DFT results

[PBEsol+DMFT] P1 Pd2 Si1 Sr1 (I4mm): long-time d-shell moment in the paramagnet (maximum over sites) = 0.019 μB, maximum short-time (τ = 0) d-shell moment = 0.699 μB, effective mass enhancement = 1.015
[PBEsol+DMFT] Sr2CrNbO6 (C2/m), at 4 GPa (remark: not the ground state): long-time d-shell moment in the paramagnet (maximum over sites) = 2.868 μB, maximum short-time (τ = 0) d-shell moment = 3.030 μB
[PBEsol+DMFT] Ga1 Ni2 Y2 (Immm): long-time d-shell moment in the paramagnet (maximum over sites) = 0.052 μB, maximum short-time (τ = 0) d-shell moment = 1.008 μB, effective mass enhancement = 1.147
[PBEsol+DMFT] Mo2GaC MAX phase (P63/mmc), -2% [1-100] uniaxial strain: long-time d-shell moment in the paramagnet (maximum over sites) = 0.098 μB, maximum short-time (τ = 0) d-shell moment = 1.747 μB, effective mass enhancement = 1.098
[PBEsol+DMFT] Co1 Hf1 In1 Zn1 (Imm2): long-time d-shell moment in the paramagnet (maximum over sites) = 0.286 μB, maximum short-time (τ = 0) d-shell moment = 1.440 μB, effective mass enhancement = 1.556
[PBEsol+DMFT] V2CrCo6Al3 (Immm): long-time d-shell moment in the paramagnet (maximum over sites) = 3.055 μB, maximum short-time (τ = 0) d-shell moment = 3.397 μB
[PBEsol+DMFT] Nb2 Pd1 (Fmmm), (100) in-plane biaxial strain of -0.5%: long-time d-shell moment in the paramagnet (maximum over sites) = 0.086 μB, maximum short-time (τ = 0) d-shell moment = 1.744 μB, effective mass enhancement = 1.107
[PBEsol+DMFT] WRu2Ni (P4/mmm): long-time d-shell moment in the paramagnet (maximum over sites) = 0.075 μB, maximum short-time (τ = 0) d-shell moment = 1.529 μB, effective mass enhancement = 1.217
[PBEsol+DMFT] CrRu3 (Pm-3m): long-time d-shell moment in the paramagnet (maximum over sites) = 0.542 μB, maximum short-time (τ = 0) d-shell moment = 2.161 μB, effective mass enhancement = 1.332
[PBEsol+DMFT] Co2 Ge2 Y1 (I4/mmm): long-time d-shell moment in the paramagnet (maximum over sites) = 0.206 μB, maximum short-time (τ = 0) d-shell moment = 1.411 μB, effective mass enhancement = 1.340
[PBEsol+DMFT] C2 Ta3 Ti1 (P-3m1): long-time d-shell moment in the paramagnet (maximum over sites) = 0.083 μB, maximum short-time (τ = 0) d-shell moment = 1.537 μB, effective mass enhancement = 1.035
[PBEsol+DMFT] Mn2AlIn3 (Fmmm): long-time d-shell moment in the paramagnet (maximum over sites) = 2.730 μB, maximum short-time (τ = 0) d-shell moment = 3.102 μB
[PBEsol+DMFT] L21 MnFe2Si: long-time d-shell moment in the paramagnet (maximum over sites) = 2.700 μB, maximum short-time (τ = 0) d-shell moment = 3.038 μB
[PBEsol+DMFT] Mg1 Ru1 Sc1 (P-62m): long-time d-shell moment in the paramagnet (maximum over sites) = 0.061 μB, maximum short-time (τ = 0) d-shell moment = 1.395 μB, effective mass enhancement = 1.065
[PBEsol+DMFT] Co4 V3 Zn1 (R-3m): long-time d-shell moment in the paramagnet (maximum over sites) = 0.803 μB, maximum short-time (τ = 0) d-shell moment = 1.938 μB, effective mass enhancement = 2.043
[PBEsol+DMFT] Cu2 Ni1 (I4/mmm), -2.4% [110] uniaxial strain: long-time d-shell moment in the paramagnet (maximum over sites) = 0.215 μB, maximum short-time (τ = 0) d-shell moment = 0.987 μB, effective mass enhancement = 1.660
[PBEsol+DMFT] Fe2 Mn1 Ni3 (P4/mmm): long-time d-shell moment in the paramagnet (maximum over sites) = 3.472 μB, maximum short-time (τ = 0) d-shell moment = 3.641 μB
[PBEsol+DMFT] Al2 Ru1 W1 (I4/mmm), fixed WRuNi2 cell: long-time d-shell moment in the paramagnet (maximum over sites) = 0.079 μB, maximum short-time (τ = 0) d-shell moment = 1.461 μB, effective mass enhancement = 1.065
[PBEsol+DMFT] Ni2PdO4 (Cmmm): long-time d-shell moment in the paramagnet (maximum over sites) = 1.888 μB, maximum short-time (τ = 0) d-shell moment = 1.919 μB
[PBEsol+DMFT] Al2 Fe1 Rh3 (P4/mmm), under uniaxial strain of +3% in the [100] direction, other dimensions fixed: long-time d-shell moment in the paramagnet (maximum over sites) = 2.994 μB, maximum short-time (τ = 0) d-shell moment = 3.115 μB
[PBEsol+DMFT] Fe2 Ga3 In1 Mn2 (Fmmm) (remark: not the ground state): long-time d-shell moment in the paramagnet (maximum over sites) = 2.781 μB, maximum short-time (τ = 0) d-shell moment = 3.114 μB
[PBEsol+DMFT] Ni1 P1 Ru1 (F-43m): long-time d-shell moment in the paramagnet (maximum over sites) = 0.070 μB, maximum short-time (τ = 0) d-shell moment = 1.454 μB, effective mass enhancement = 1.192
[PBEsol+DMFT] Rh2Ni3 (Immm), -1.5% biaxial strain in the (100) plane: long-time d-shell moment in the paramagnet (maximum over sites) = 0.244 μB, maximum short-time (τ = 0) d-shell moment = 1.260 μB, effective mass enhancement = 1.628
[PBEsol+DMFT] Cu1 Nb2 Pt1 (C2/m): long-time d-shell moment in the paramagnet (maximum over sites) = 0.081 μB, maximum short-time (τ = 0) d-shell moment = 1.736 μB, effective mass enhancement = 1.086
[PBEsol+DMFT] Ni1 Ti1 Zr1 (P4/nmm): long-time d-shell moment in the paramagnet (maximum over sites) = 0.134 μB, maximum short-time (τ = 0) d-shell moment = 1.658 μB, effective mass enhancement = 1.206
[PBEsol+DMFT] Au5 Mn1 (P-62m), strained +6.75% in shear between [0001] and [1-100]: long-time d-shell moment in the paramagnet (maximum over sites) = 3.943 μB, maximum short-time (τ = 0) d-shell moment = 4.019 μB
[PBEsol+DMFT] Fe1 O6 Sr2 Ta1 (Fm-3m) (remark: not the ground state): long-time d-shell moment in the paramagnet (maximum over sites) = 4.679 μB, maximum short-time (τ = 0) d-shell moment = 4.709 μB
[PBEsol+DMFT] Pt2PdCu3 (P4/mmm): long-time d-shell moment in the paramagnet (maximum over sites) = 0.017 μB, maximum short-time (τ = 0) d-shell moment = 0.558 μB, effective mass enhancement = 1.002
[PBEsol+DMFT] Ca1 Ge2 Ni1 Ru1 (I-4m2): long-time d-shell moment in the paramagnet (maximum over sites) = 0.046 μB, maximum short-time (τ = 0) d-shell moment = 1.437 μB, effective mass enhancement = 1.131
[PBEsol+DMFT] Cd1 F6 Rh1 Tl1 (P312): long-time d-shell moment in the paramagnet (maximum over sites) = 0.016 μB, maximum short-time (τ = 0) d-shell moment = 0.794 μB
[PBEsol+DMFT] Co1 Cu2 Ni3 (P2/m): long-time d-shell moment in the paramagnet (maximum over sites) = 1.207 μB, maximum short-time (τ = 0) d-shell moment = 1.707 μB, effective mass enhancement = 2.813
[PBEsol+DMFT] Au1 Ni1 Sn1 (I4/mmm): long-time d-shell moment in the paramagnet (maximum over sites) = 0.115 μB, maximum short-time (τ = 0) d-shell moment = 0.968 μB, effective mass enhancement = 1.368